Simulation summary

At the transition-state theory on ωB97M-V//r2SCAN+rVV10 level, the reaction Ru(chd)(CO)3 → Ru(chd)(CO)2* + CO (Ru(chd)(CO)3 = tricarbonyl(1,3-cyclohexadiene)ruthenium) on amorphous SiO2 with a methylated surface, used as a model of SiOCH, having 2.8 Si-CH3 and 1.4 OH per square nanometer (surface cell area 1.45 nm², p = 10 Pa) (remark: not checked against measurements; one patch of a glass that a learned potential made; the slab may have a lower form; with estimated vibrations) shows an Arrhenius-form activation energy for release of the gaseous product from the surface at 250 °C of 0.29 eV and a log10 of the desorption rate constant of the gaseous product in s⁻¹ at 250 °C of 11.9.